Calculated properties

With mTASK, we obtain for trigonal Al₃PAsSb in P3m1 a conduction-band effective mass of 0.32 mₑ.
With vdW-DF2, we obtain for tetragonal Nb₂Co₂GaSb in I4̄2d (remark: doubtful) a conduction-band effective mass of 0.29 mₑ.
Calculations on tetragonal Fr₂AgSbBr₂Cl₄ in I4/mmm with r2SCAN+D4 yield a conduction-band effective mass of 0.34 mₑ.
With GGA-PBEsol, we obtain for orthorhombic CsCa₂TaO₅ in Immm a conduction-band effective mass of 0.87 mₑ.
Calculations on triclinic H₂InI₂Br₃ in P1 with HSE06+D3(BJ) yield a conduction-band effective mass of 0.66 mₑ.
With EV93, we obtain for tetragonal Ag₂BiGaS₄ in I4̄ a conduction-band effective mass of 0.76 mₑ.
With rev-vdW-DF2, we obtain for tetragonal BaSnN₂ in I4̄2d a conduction-band effective mass of 0.29 mₑ.
With LDA, we obtain for NaBiHf2O6 in R3 a conduction-band effective mass of 0.59 mₑ.